Y3Au3Sb4 (I-43d); DFT-r2SCAN; total magnetic moment per atom 0.0 Bohr magnetons per atom